Calculated properties

r2SCAN+D3(BJ) gives trigonal Zr2SnSSe5 in P3m1, #156 a formation enthalpy of -1.25 eV atom⁻¹. r2SCAN predicts that trigonal Ga2AlNAs2 in P-3m1, #164 has a formation enthalpy of 0.10 eV atom⁻¹. HSE06 gives monoclinic AlIn5P4Sb2 in Cm, #8 (remark: doubtful: it includes the strain energy of another functional's geometry) a formation enthalpy of -0.29 eV atom⁻¹. PBEsol gives monoclinic BeGePSb in Cc, #9 a formation enthalpy of -0.08 eV atom⁻¹.